When SrBi2O4 (space group R-3m) is calculated with r2SCAN+rVV10, the unit-cell edge length a is 3.966 angstrom, the length of lattice vector c is 29.43 angstrom, the mass density is 7.078 g/cm3 and the average nearest-neighbor distance is 2.165 angstrom. Experimentally, SrBi2O4 (C2/m) has a density of 7.392 g/cm³ (from XRD lattice parameters).

We ran DFT-HSE06 on CdHgZn2Te4 (space group Cm) (ε_[100] = +1%, uniaxial) and found that its unit-cell edge length a is 15.02 angstrom, its b is 4.476 angstrom, its length of lattice vector c is 7.775 angstrom, its mass density is 6.157 g/cm3, its average nearest-neighbor distance is 2.711 angstrom and its d_min(Cd–first shell) is 2.819 angstrom.

When ferroelectric LiNbO3 (space group R3c) is calculated with DFT-r2SCAN, the unit-cell edge length a is 5.137 angstrom, the length of lattice vector c is 13.89 angstrom, the mass density is 4.641 g/cm3, the average nearest-neighbor distance is 1.913 angstrom and the average nearest-neighbor distance around Li (CN = 6) is 2.144 angstrom. As measured, it has a = 5.147, c = 13.856 Å (hexagonal axes) and a density of 4.635 g/cm³ (single crystal, near-stoichiometric composition).

When Ga3AlAsSb3 (space group Pmm2) (+1.2% isotropic strain within the (100) plane) is calculated with DFT-r2SCAN, the unit-cell edge length a is 4.236 angstrom, the b is 8.635 angstrom, the length of lattice vector c is 6.078 angstrom, the mass density is 5.051 g/cm3, the average nearest-neighbor distance is 2.579 angstrom and the d_min(Ga–first shell) is 2.510 angstrom.

When AuCuGa2O4 (space group P-6m2) (at 4 GPa) is calculated with DFT-HSE06, the unit-cell edge length a is 2.970 angstrom, the length of lattice vector c is 11.79 angstrom, the mass density is 8.553 g/cm3 and the average nearest-neighbor distance is 1.939 angstrom.

We ran DFT-r2SCAN on CuAl2-type iron digermanide and found that its unit-cell edge length a is 5.927 angstrom, its length of lattice vector c is 4.909 angstrom, its mass density is 7.745 g/cm3, its average nearest-neighbor distance is 2.523 angstrom, its d_min(Fe–first shell) is 2.455 angstrom and its longest center-to-vertex distance in the Fe coordination polyhedron is 2.557 angstrom. In experiments on FeGe2 (I4/mcm), a = 5.899 Å (CuAl2 type) and the density is 7.7 g/cm³ (tetragonal).

When Ag4SnBi (space group F-43m) is calculated with DFT-r2SCAN, the unit-cell edge length a is 7.982 angstrom, the mass density is 9.916 g/cm3 and the average nearest-neighbor distance is 2.982 angstrom.

We ran DFT-r2SCAN on KBaP (space group F-43m) and found that its unit-cell edge length a is 7.636 angstrom, its mass density is 3.094 g/cm3 and its average nearest-neighbor distance is 3.307 angstrom.